Calculated properties

Formula  Space group  System  Method  Remark  Frequency of the lowest Γ-point optical mode (negative values denote imaginary frequencies) [cm⁻¹]
Fe2PdCo3  P3m1  -  MACE-MPA-0 (machine-learned potential)  -  61.32
CrZr2B2  P4/mbm  -  PET-OMat-S (machine-learned potential)  not the ground state  110.7
CoRuTaTi  P4mm  -  PET-OMat-S (machine-learned potential)  -  125.5
BaB6  Pm-3m  under biaxial strain of -3.6% in the (110) plane  PET-OMAD-S+D3(BJ) (machine-learned potential)  -  198.1